amorphous InGaZnO4 of low density (5.53 g/cm³), O atom (neighbours Ga at 1.86 Å (which has 4 O), Zn at 1.94 Å (4 O), Zn at 2.06 Å (4 O), Zn at 2.09 Å (5 O); 2.32 Å from the defect) at an O vacancy (charge +2; the missing O was bonded to 1 In and 3 Zn; nearest metals Zn at 2.1 Å, In at 2.2 Å, Zn at 2.7 Å, Zn at 2.8 Å and Ga at 3.3 Å), 1 eV broadening, energy scale calibrated to ZnO's measured peak / r²SCAN with half a core hole (remark: not checked against measurements; a learned potential made the glass) / O K-edge XANES peak height (absolute cross section, peak 1 of 3) 1.12 Mb / O K-edge absorption cross section at the 2nd of 3 peaks 0.94 Mb / O K-edge NEXAFS cross section at the 3rd of 3 maxima 0.66 Mb